* Sc4BSeS2 (I-4m2): r²SCAN incompressibility 97 GPa
* CaPt2Zn3 (#191): r²SCAN maximum ρλ over the transport axes 16.8 ×10⁻¹⁶ Ω m²
* La4SI5 (#12): r2SCAN+rVV10 avg. Bader vol. (La) 25.3 Å^3, avg. Bader vol. (S) 27.7 Å^3, avg. Bader vol. (I) 46.1 Å^3
* Cu3ZrSe4 (P-43m): r²SCAN avg. Bader vol. (Cu) 15.6 Å^3, avg. Bader vol. (Zr) 13.7 Å^3, avg. Bader vol. (Se) 31.3 Å^3
* Rb2SnSi3O9 (P63/m): r²SCAN C11 141 GPa, C12 30.9 GPa, C13 52.9 GPa, C33 180 GPa, C44 44.3 GPa
* Zr5Fe2Bi (#140): r²SCAN Zr 4d partial density of states at the Fermi level per eV per Zr atom 0.86, Fe 3d partial density of states at the Fermi level per eV per Fe atom 0.43, Bi 6s partial density of states at the Fermi level per eV per Bi atom 0.014, Bi 6p partial density of states at the Fermi level per eV per Bi atom 0.079
* TiZn6Al (#65): r²SCAN C11 135 GPa, C12 75.4 GPa, C13 89.3 GPa, C22 155 GPa, C23 26.2 GPa, C33 196 GPa
* Cu3SbTe4 (#31): r2SCAN+rVV10 mean Bader effective charge Q_B of Cu 0.20 e, mean Bader effective charge Q_B of Sb 0.48 e, mean Bader effective charge Q_B of Te -0.27 e
* Rb2Co(SeO4)2·6H2O Tutton's salt: r2SCAN+U shifted to the HSE06 gap n(0) 1.56, electronic part of the relative permittivity (ε_el) 2.44, refractive index at 589 nm 1.58, zero-frequency electronic birefringence Δn(0) 0.012, Δn at 589 nm 0.013, Abbe number V_d 57; vs measured: size of the birefringence 0.017 (monoclinic Tutton's salt, single crystal, at 589 nm)
* Nb4FeRu5 (#12): r²SCAN C11 357 GPa, C12 156 GPa, C13 169 GPa, C22 356 GPa, C23 200 GPa, C33 361 GPa
* Rb3Ce2HoS6 (#12): r2SCAN+rVV10 V/N 29 Å³ per atom
* YMnRu (#74): r²SCAN avg. Bader vol. (Y) 15.2 Å^3, avg. Bader vol. (Mn) 16.0 Å^3, avg. Bader vol. (Ru) 22.9 Å^3
* MnFe (#164): r²SCAN magnetization M 0.0 μB per atom
* Ca2MgTaO6 (#14): r²SCAN C11 228 GPa, C12 88.9 GPa, C13 98.0 GPa, C22 230 GPa, C23 96.8 GPa, C33 212 GPa
* Ba5Sb3H (#140): r2SCAN+rVV10 heat of formation -1.2 eV atom⁻¹
* NiIn2 (Fm-3m): r²SCAN avg. Bader vol. (Ni) 16.2 Å^3, avg. Bader vol. (In) 21.2 Å^3
* Cr2V4O13 (#14): r2SCAN+U n(Cr 3d) per atom summed over filled states 4.0, occupied Cr 3d band centre relative to the VBM -2.41 eV, n(V 3d) per atom summed over filled states 2.9, occupied V 3d band centre relative to the VBM -4.20 eV, n(O 2p) per atom summed over filled states 4.8, occupied O 2p band centre relative to the VBM -3.32 eV
* Zr3TeBr7 (#156): r2SCAN+rVV10 occupied Br 4p band centre relative to the VBM -3.99 eV
* (NH4)3(HSO4)(SO4) (#5): r2SCAN + SOC spin splitting of the valence band 0.00 meV, conduction-band spin splitting Δ_c 0.00 meV
* BaAgScSe3 (#62): r2SCAN + SOC spin splitting of the valence band 0.00 meV, α (VB spin splitting) 0.00 eV Å, conduction-band spin splitting Δ_c 0.00 meV, linear spin-splitting coefficient of the conduction band 0.00 eV Å
* BaPt2In2 (#129): r²SCAN density of states at the Fermi energy including spin-orbit interaction 0.54 per eV per atom
* Li3Pd4Sb (#139): r²SCAN Sb quadrupolar coupling constant C_Q (absolute value) 70.5 MHz, highest Sb NQR frequency 21.1 MHz
* ScMgPd2Ga2 (#164): r²SCAN optical reflectivity R at 450 nm 44 %, optical reflectivity R at 550 nm 44 %, optical reflectivity R at 633 nm 65 %, optical reflectivity R at 650 nm 67 %
* β-As2Te3 (R-3m): r2SCAN+rVV10 m_e* (∥ ab) 0.070 m_0, electron effective mass along [001] 0.13 m_0; vs measured: As2Te3 (C2/m): electron mass 0.36 m_e (300 K)
* Sr2YbCu2O4Cl2 (I4/mmm): r²SCAN shortest Cu–O bond length 1.96 Å, shortest Yb–O bond length 2.46 Å, shortest Sr–O bond length 2.63 Å, shortest Cu–Cl bond length 3.01 Å
* ScNiPtGa (P-3m1): r²SCAN L* 76, colour parameter a* 4, color parameter b* 6, CIELAB chroma 8
* CoPaO4 (#125): r2SCAN+U shortest Co–O bond length 1.89 Å, shortest Pa–O bond length 2.29 Å
* niobium dioxide (#5): r²SCAN n(Nb 4d) per atom summed over filled states 2.9, occupied Nb 4d band center relative to the Fermi level -5.43 eV, n(O 2p) per atom summed over filled states 4.8, occupied O 2p band center relative to the Fermi level -6.00 eV
* AgAu4Zn15 (#123): r²SCAN L* 93, colour parameter a* 0.00, color parameter b* 3, CIELAB chroma 3
* Li3Mg2BrO6 (C2/m): r2SCAN + SOC spin splitting of the valence band 0.00 meV, α (VB spin splitting) 0.00 eV Å, conduction-band spin splitting Δ_c 0.00 meV, linear spin-splitting coefficient of the conduction band 0.00 eV Å
* In2S5 (#9): r2SCAN+rVV10 electron effective mass 0.35 m_0
* BaSrCa14 (#38): r²SCAN first-neighbor distance r(Ca–Ca) 3.91 Å, shortest Sr–Ca bond length 3.99 Å, shortest Ba–Ca bond length 4.00 Å